trigonal Al₂AsInSr [No. 156], Sb substituting for As, 1 out of 6
functional: GGA-PBEsol
substitution energy: 0.4 eV

FeGa2S4, Cu substituting for Fe in a sheet, 1 in 4
functional: PET-OMat-S (machine-learned potential)
substitution energy: -0.6 eV

trigonal Ga₅InN₆ [No. 156], C substituting for N (site 1 of 6), 1 out of 18
functional: GGA-PBE
remark: doubtful
substitution energy: 3.1 eV

monoclinic CoNiPt₂Si₄ [No. 6], Cu substituting for Ni, 1 out of 4
functional: r²SCAN
substitution energy: 1.3 eV